compound; space group; case; functional; remark; result; measured
MgIn2S4; P-42m; -; BLYP; -; ΔH_f -0.9 eV per atom; -
PbGe; P6_3mc; on the lattice of SnGe; PBEsol; -; average DOS within approximately ±0.2 eV of the Fermi level 0.111 states/eV per atom; -
Ga5AlP2As4; R3; +2.4% uniaxial strain along [1-100]; HSE06; without LO-TO splitting; ω_max(Γ) 408 cm^-1; -
ilmenite-type ZnTiO3; R-3; +0.75% uniaxial strain along [0001]; rev-vdW-DF2; -; calculated direct band gap 3.082 eV; unstrained ZnTiO3 (R-3): band gap 3.06 eV